TaNbN2 (P-6m2) was studied in PET-OMat-S (machine-learned potential), where its shear modulus (Hill average) equals 218.0 GPa, its Young's modulus (Hill average) equals 536.5 GPa, its elastic constant C11 equals 615.7 GPa, its elastic constant C12 equals 192.0 GPa, its elastic constant C13 equals 151.7 GPa and its elastic constant C33 equals 770.8 GPa. Within PET-MAD-S 1.6 (machine-learned potential), TiCuAl2 (P4/mmm, No. 123) is found to have a shear modulus (Hill average) of 68.99 GPa, a Young's modulus (Hill average) of 173.3 GPa, an elastic constant C11 of 196.4 GPa, an elastic constant C12 of 54.28 GPa, an elastic constant C13 of 100.4 GPa and an elastic constant C33 of 162.6 GPa.